Calculated properties

Calculations on monoclinic BaBiO₃ (C2/m) with DFT-HSE06 yield an average distance d_avg from Bi to the 6 nearest atoms of 2.209 Å.